Calculated properties

Crystal; Space group; System; Method; Remark; Result; measured
Ruddlesden–Popper Sr4Ru3O10; Cmce; -; Meep, on r2SCAN; -; "extinction ratio of the wire-grid polariser at a wavelength of 248 nm 11.8 dB; WGP transmittance at 248 nm 61 %"; -
RaAu; Cmcm; (0 1 0) slab; r2SCAN; -; surface energy per unit area 0.33 J/m2; -
PrCuAl; P-62m; -; r2SCAN; 4f moments left out; net magnetization 0.00 Bohr magnetons per atom; saturation moment per atom = 0.567 μB (Fe2P type, printed per rare-earth atom)
Sr4YN3; R-3m; spin-orbit: if heavy; r2SCAN; -; "phonon-limited electrical resistivity at 300 K in the lowest-resistivity direction 4.64 uOhm cm; ratio of the largest to the smallest principal resistivity 190.86; Ziman resistivity ρe-ph at T = 77 K (r²SCAN plus SOC correction, if any) 0.88 uOhm cm; (1/ρ)(dρ/dT) of the phonon-limited resistivity at 300 K in r2SCAN with any SOC correction 0.394 % per K; Drude relaxation time at 300 K (r2SCAN, with any spin-orbit correction) 120.4 fs; unscreened plasma frequency (r2SCAN, spin-orbit corrected where applicable) 2.42 eV"; -